Simulation summary

r2SCAN+rVV10 run on tetragonal Ba2SrAlO (P4/mmm) finished: real part ε1 of the complex permittivity for 633 nm light = 1.5, Im(ε) at 633 nm = 9.8
r2SCAN+rVV10 run on monoclinic RbPdTe (C2/m) finished: real part ε1 of the complex permittivity for 633 nm light = 2.8, Im(ε) at 633 nm = 1.9
DFT (r2SCAN) run on orthorhombic Ba2Ag5In5 (Pmmm) finished: real part ε1 of the complex permittivity for 633 nm light = -10, Im(ε) at 633 nm = 19
DFT (r2SCAN) run on hexagonal CoIn (P6/mmm) finished: real part ε1 of the complex permittivity for 633 nm light = -1.5, Im(ε) at 633 nm = 18
DFT (r2SCAN) run on trigonal TaRe3Be8 (P3m1) finished: real part ε1 of the complex permittivity for 633 nm light = 4.9, Im(ε) at 633 nm = 23
DFT (r2SCAN) run on tetragonal VFeAu (I4mm) finished: real part ε1 of the complex permittivity for 633 nm light = 5.5, Im(ε) at 633 nm = 29
DFT (r2SCAN) run on SrHg2 (P6/mmm) finished: real part ε1 of the complex permittivity for 633 nm light = -9.3, Im(ε) at 633 nm = 14
DFT (r2SCAN) run on triclinic Pt4Cu5Al (P-1) finished: real part ε1 of the complex permittivity for 633 nm light = -5.1, Im(ε) at 633 nm = 21